CrMoO4F (101) [P4/nmm], outermost layer half a plane of O, subsurface half a plane of F, half a plane of O and Mo, from the bulk band edges by DFT-HSE06 -> electron affinity (EA) 5.6 eV
Ge5As2Te8 [P-3m1] by r2SCAN+rVV10 -> monolayer EA 4.28 eV, overall nucleus-to-nucleus thickness of the 2D sheet 24.07 Å, layer strain upon isolation from the bulk -0.2 %, interlayer spacing in the crystal 27.02 Å, shortest interlayer contact distance d_min 3.83 Å
Cs2IrCl6 (111) [Fm-3m], outermost layer Cs, subsurface 3 Cl by r2SCAN+rVV10 -> outward shift δz of outer Cs atoms with respect to mid-slab -0.06 Å
ordered Mg0.25Zn0.75O [Cm], Li replacing Mg (Li_{Mg}), in the growth that favours it most by r2SCAN with HSE06 band edges (remark: further charges may be stable) -> formation energy for E_F in the middle of the band gap 0.66 eV
BaSF (111) [C2/m], outermost layer SF, subsurface 2 Ba, from the bulk band edges by DFT-HSE06 -> electron affinity (EA) 1.3 eV
CaAl4O7 [C2/c], Li on Ca's site by r2SCAN with HSE06 band edges -> acceptor ionization energy (0/-1) 0.92 eV, (0/-1) acceptor level below the conduction band 4.90 eV
Ca2GaMoO6 [P21/c], (001) surface, ending in 2 O over GaMo, from the bulk band edges by DFT-HSE06 -> ionization energy 5.4 eV
LiBO2 [I-42d], Gd on Li's site by r2SCAN with HSE06 band edges -> zero-phonon line energy E_ZPL for capture of a hole by the defect with charge 0 6.04 eV, lattice relaxation energy for hole capture by the 0 charge state 2.03 eV, avg. phonon energy (h⁺ capture at q = 0) 86 meV, classical activation energy for non-radiative capture of a hole by the defect with charge 0 1.99 eV, emission maximum assuming radiative hole capture by a center of charge 0 4.01 eV, FWHM at room temperature of the luminescence from hole capture by a centre of charge 0 1.02 eV
(H3O)LiSO4 [Pna2_1], missing O atom (v_{O}), site 4a at 0.01 0.3 0.47 by DFT-HSE06 (remark: further charges may be stable) -> (+2/0) transition level above the valence band 2.97 eV, (+2/0) transition level below the conduction band 4.72 eV
ZnTi(BO3)2 [P21/c], Li on Zn's site by r2SCAN with HSE06 band edges (remark: further charges may be stable) -> full width at half maximum of the emission band at room temperature for electron capture at charge 0 0.80 eV
ordered In0.5Ga0.5N [I-42d], neutral missing N atom (v_{N}), N-rich by DFT-r2SCAN -> E_form 1.5 eV
Sr2VN3 [C2/c], (021) surface, ending in Sr over N, Sr (out of SrN), N (out of SrN), V, N and SrN by DFT-r2SCAN -> lowest empty surface level below the bottom of the conduction band 0.29 eV, isotropic surface stress f (tensile positive) 0.8 N/m
NaCuZr2F11 (010) [P-1], outermost layer CuF2, subsurface F, from the bulk band edges by DFT-HSE06 -> ionization energy 10.2 eV
HfZrO4 [Pc], Y on Zr's site next to Y on Zr's site, an ordered alloy by DFT-HSE06 -> E_b (E_F at midgap, energy released on pairing) -0.17 eV, E_b (E_F at the CBM, energy released on pairing) -0.17 eV, E_b (neutral defects, energy released on pairing) 0.74 eV
zinc-blende ZnS, small hole polaron by DFT-r2SCAN (remark: no self-trapped carrier was found) -> self-trapping energy E_ST 0.00 eV
anti-K2NiF4-type K4OBr2 (101), outermost layer half a plane of K, subsurface Br, from the bulk band edges by r2SCAN+rVV10 -> electron affinity (EA) 1.2 eV
natisite-type Na2TiGeO5 (100), outermost layer half a plane of Na, subsurface O, from the bulk band edges by DFT-HSE06 -> electron affinity (EA) 1.6 eV
Bi6IrO12 (11-20) [R-3], outermost layer Bi, subsurface O and BiO by DFT-r2SCAN -> surface energy γ 0.3 J m-2
Ba2SrWO6 [I4/m], (101) surface, ending in half a plane of Sr over O by DFT-r2SCAN -> isotropic surface stress f (tensile positive) 0.9 N/m
GaN, interstitial Mo (Mo_{i}) diffusion, q=+2, unpaired electrons: 2 by DFT-HSE06 -> migration barrier within the (0 0 1) plane 1.48 eV
CaGe2O5 [Pbam], missing O atom (v_{O}), site 4f at 0 0.5 0.29 by DD-RSH-CAM (remark: further charges may be stable) -> (+2/0) transition level above the valence band 4.97 eV, (+2/0) transition level below the conduction band 1.46 eV
In3AsP2 [Cc], Ge replacing P (Ge_{P}), site 4a at 0.38 0.25 0.63 by r2SCAN+rVV10 with HSE06 band edges -> acceptor ionization energy (0/-1) 0.03 eV, (0/-1) acceptor level below the conduction band 1.04 eV
Mo0.125In0.875N [P6_3mc], chemically disordered alloy by DFT-r2SCAN -> formation energy 0.0 eV atom⁻¹
chalcopyrite ZnSnP2 (001), outermost layer half a plane of P, subsurface ZnSn by DFT-r2SCAN -> surface energy γ 0.9 J m-2